Computed values

initially unpassivated 4H-SiC(11-20) with 18.6 nm⁻² adsorbed Cl, reaction Cl(g) → Cl(surface), periodic surface cell, 1.07 nm² in area
functional: HSE06//r²SCAN+rVV10
remark: r2SCAN+rVV10 missed its lab check on metals; a rebuilt layer, which a real surface needn't reach
mean energy change of the reaction on going from zero to this coverage: -2.63 eV